DFT results

A neutral cadmium vacancy in zinc blende CdO (32-atom cell, O-rich) was studied in PBE, where its formation enthalpy equals 2.8 eV. A neutral scandium-on-gallium antisite defect (site 2 of 2) in ScGa2AlO6 (scandium gallium aluminum oxide) (Cm) (30-atom cell, from the pure elements) was studied in LDA (remark: doubtful: it includes the strain energy of another functional's geometry), where its formation enthalpy equals -4.5 eV. A neutral nitrogen vacancy (site 5 of 8) in ordered Ge0.5Si2.5N4 (Pm) (28-atom cell, from the pure elements) was studied in PET-OMat-S (machine-learned potential), where its formation enthalpy equals 5.0 eV. Within r2SCAN, a neutral hydrogen interstitial defect in wurtzite AlP (P63mc) (36-atom cell, P-rich) (remark: doubtful: it includes the strain energy of another functional's geometry) is found to have a formation enthalpy of 2.5 eV. Within PBE, a neutral Se interstitial in chalcopyrite CuGaSe2 (I-42d) (32-atom cell, from the pure elements) (remark: doubtful: it includes the strain energy of another functional's geometry) is found to have a formation enthalpy of 2.6 eV. A neutral nitrogen vacancy (next to 1 Al and 3 In) in ordered In0.5Al0.5N (P3m1) (36-atom cell, from the pure elements) was studied in optB88-vdW (remark: doubtful: it includes the strain energy of another functional's geometry), where its formation enthalpy equals 2.0 eV. A neutral phosphorus vacancy in In4N3P (P-43m) (32-atom cell, from the pure elements) was studied in r2SCAN+D4, where its formation enthalpy equals 1.3 eV. Within PBEsol, a neutral germanium interstitial in Ge2BiSb3Te8 (Pm) (28-atom cell, from the pure elements) is found to have a formation enthalpy of 1.1 eV. Within r2SCAN, a neutral carbon vacancy in Nb2WCN2 (P3m1) (24-atom cell, from the pure elements) is found to have a formation enthalpy of 3.5 eV. A neutral Cr vacancy (7-fold site) in AuFeCr2Te6 (R3) (30-atom cell, from the pure elements) was studied in vdW-DF-cx (remark: doubtful: it includes the strain energy of another functional's geometry), where its formation enthalpy equals 0.5 eV. Within LDA, a neutral Se-on-S antisite (site 2 of 2) in Sn6S3SeTe2 (P-1) (24-atom cell, from the pure elements) is found to have a formation enthalpy of 0.2 eV. A neutral sulfur vacancy (site 3 of 3) in ordered WS1.5Se0.5 (P3m1) (24-atom cell, from the pure elements) was studied in LDA (remark: doubtful: it includes the strain energy of another functional's geometry), where its formation enthalpy equals 4.0 eV. A neutral Te vacancy in SnGeSeTe (R3m) (28-atom cell, from the pure elements) was studied in PBE (remark: doubtful), where its formation enthalpy equals 2.1 eV. Within r2SCAN, a neutral Zn-on-Cd antisite (site 5 of 5) in Cd5ZnSSe5 (Pm) (24-atom cell, from the pure elements) (remark: doubtful: it includes the strain energy of another functional's geometry) is found to have a formation enthalpy of -0.1 eV. A neutral fluorine interstitial defect in ordered Ga0.4Al0.6As (Cm) (30-atom cell, from the pure elements) was studied in PBEsol (remark: doubtful), where its formation enthalpy equals -2.6 eV. Within vdW-DF-cx, a neutral sulfur interstitial in WSSe (P3m1) (36-atom cell, from the pure elements) (remark: doubtful: it includes the strain energy of another functional's geometry) is found to have a formation enthalpy of 1.0 eV. Within LDA, a neutral lithium interstitial defect in Sb2Te3 (R-3m) (35-atom cell, Sb-rich) (remark: doubtful: it includes the strain energy of another functional's geometry) is found to have a formation enthalpy of -0.9 eV. A neutral oxygen vacancy in α-cristobalite SiO2 (P41212) (24-atom cell, Si-rich) was studied in PBEsol, where its formation enthalpy equals 0.9 eV. Within r2SCAN+D3(BJ), a neutral germanium-on-magnesium antisite defect in MgGeN2 (P3m1) (36-atom cell, from the pure elements) (remark: doubtful: it includes the strain energy of another functional's geometry) is found to have a formation enthalpy of 2.9 eV. Within MACE-MPA-0 (machine-learned potential), a neutral tungsten-on-niobium antisite defect in NbWSe4 (niobium tungsten selenide) (Pmmn) (24-atom cell, from the pure elements) (remark: doubtful: it includes the strain energy of another functional's geometry) is found to have a formation enthalpy of 1.0 eV. Within r2SCAN+D3(BJ), a neutral oxygen interstitial defect in ZnSe (zinc selenide) (I-4m2) (under +1.2% of biaxial strain in the (001) plane, 32-atom cell, Se-rich) (remark: doubtful: it includes the strain energy of another functional's geometry) is found to have a formation enthalpy of 0.2 eV. A neutral rhodium vacancy in Fe-Rh-Co compound Fe4RhCo3 (P4/mmm) (32-atom cell, from the pure elements) was studied in PBEsol, where its formation enthalpy equals 1.4 eV. A neutral oxygen interstitial in MnV2O6 (manganese vanadium oxide) (C2/m) (27-atom cell, from the pure elements) was studied in PBEsol, where its formation enthalpy equals 1.2 eV. A neutral F interstitial in YSc2N3 (P2/m) (24-atom cell, from the pure elements) was studied in PET-MAD-S 1.6 (machine-learned potential), where its formation enthalpy equals -1.4 eV. A neutral carbon vacancy in HfNbCN (R3m) (28-atom cell, from the pure elements) was studied in LDA, where its formation enthalpy equals 1.6 eV. Within PET-MAD-S 1.6 (machine-learned potential), a neutral P vacancy in CaCuP (P63/mmc) (24-atom cell, from the pure elements) is found to have a formation enthalpy of 4.1 eV. Within SevenNet-l3i5 (machine-learned potential), a neutral Ge vacancy in B20 CoGe (P213) (32-atom cell, Co-rich) is found to have a formation enthalpy of 0.8 eV. Within PBE+D3(BJ), a neutral gallium-on-tellurium antisite defect in ordered GaTe0.25Se0.75 (P3m1) (32-atom cell, from the pure elements) is found to have a formation enthalpy of 2.1 eV. A neutral As-on-P antisite (next to 3 Al and 1 In) in InAl2P2As (P3m1) (24-atom cell, from the pure elements) was studied in PBE (remark: doubtful: it includes the strain energy of another functional's geometry), where its formation enthalpy equals 0.2 eV. A neutral manganese vacancy in quaternary Heusler MnFeCoSi (32-atom cell, from the pure elements) was studied in revPBE (remark: doubtful: it includes the strain energy of another functional's geometry), where its formation enthalpy equals -0.1 eV. Within PBEsol, a neutral selenium-on-tellurium antisite defect (6-fold site) in ordered Sb2Se1.5Te1.5 (P-1) (30-atom cell, from the pure elements) is found to have a formation enthalpy of -0.3 eV. Within rSCAN, a neutral gallium vacancy in AlInGaPSb2 (P21) (24-atom cell, from the pure elements) (remark: doubtful: it includes the strain energy of another functional's geometry) is found to have a formation enthalpy of 2.6 eV.